Simulation summary

freestanding (100)-oriented antipolar Pbca Hf$_{0.5}$Zr$_{0.5}$O$_{2}$ thin film with a thickness of 6 cation layers, Miller indices referred to a 10.0 × 5.2 × 5.1 Å cell, alternating Hf and Zr planes, 2 NH$_{3}$ adsorbed per 27 Å² cell on each surface / HSE06 on r2SCAN+rVV10 geometries (remark: not checked against measurements) / surface energy (mean of both faces, relative to the crystal and free NH3 at 0 K) 0.6 J/m² / energy relative to the bulk monoclinic (P21/c) phase and free NH3 at 0 K 223.3 meV per cation / energy of the crystal that it was cut from relative to the bulk monoclinic (P21/c) phase 55.4 meV per cation